Computed values

tetragonal BaAgIn6 intermetallic [P4/mmm] by PBEsol (remark: without LO-TO splitting) → maximum zone-center phonon frequency (no LO-TO splitting) 176 cm⁻¹
orthorhombic CuPtAl2 intermetallic [Cmmm] by HSEsol (remark: without LO-TO splitting) → maximum zone-center phonon frequency (no LO-TO splitting) 322 cm⁻¹
trigonal Fe2Co intermetallic [P-3m1], -1.5% biaxial strain in the (0001) plane by PBEsol (remark: without LO-TO splitting) → maximum zone-center phonon frequency (no LO-TO splitting) 306 cm⁻¹
Mn2P [I4/mcm] by r²SCAN (remark: without LO-TO splitting) → maximum zone-center phonon frequency (no LO-TO splitting) 501 cm⁻¹
rhombohedral mercury gallium bismuth telluride (HgGa4Bi4Te) [R3m], on the lattice of HgGa4Sb4Te by PET-OMat-S (machine-learned potential) (remark: without LO-TO splitting) → maximum zone-center phonon frequency (no LO-TO splitting) 208 cm⁻¹
orthorhombic hafnium platinum silicide (HfPtSi) [Pnma] by r²SCAN (remark: without LO-TO splitting) → maximum zone-center phonon frequency (no LO-TO splitting) 398 cm⁻¹
TiSi4C5 [I-4] by GFN1-xTB (tight binding) (remark: without LO-TO splitting) → maximum zone-center phonon frequency (no LO-TO splitting) 736 cm⁻¹
rhombohedral Mg2Zn5S5Te2 [R3m] by PET-OMat-S (machine-learned potential) (remark: without LO-TO splitting) → maximum zone-center phonon frequency (no LO-TO splitting) 375 cm⁻¹
MgRh2Al [P4/mmm] by LDA (remark: without LO-TO splitting) → maximum zone-center phonon frequency (no LO-TO splitting) 361 cm⁻¹
orthorhombic ordered GaP0.2As0.4Sb0.4 [Imm2] by PBEsol (remark: without LO-TO splitting) → maximum zone-center phonon frequency (no LO-TO splitting) 348 cm⁻¹
orthorhombic ZrSi2C3 [Imm2], +1.5% uniaxial strain along [010] by r²SCAN (remark: without LO-TO splitting) → maximum zone-center phonon frequency (no LO-TO splitting) 798 cm⁻¹
monoclinic ordered FrTlI1.5Br0.5 [Pm], +2% uniaxial strain along [001] by PBEsol (remark: without LO-TO splitting) → maximum zone-center phonon frequency (no LO-TO splitting) 74 cm⁻¹